First-principles data

Crystal  Space group  Method  Remark  Result
In2GeO  R-3m  DFT-PBEsol  without LO-TO splitting  highest-frequency Γ mode without LO–TO splitting 546 cm-1
V2Mg2IBr7  Cm  DFT (LDA)  not the ground state  highest spin magnetic moment among all atomic sites 2.495 Bohr magnetons